Calculated properties

Within rev-vdW-DF2, the elementary step CH₃CH₂OH(ads) → CH₂CH₂OH(ads) + H(ads) on Mo(110) at a toluene precoverage of 1.1 nm⁻² (A = 1.75 nm²) (remark: this method missed its lab check on clean surfaces' barriers; any barrier to entering the layer is left out) is found to have a transition-state energy relative to the gas-phase reactant of -0.11 eV.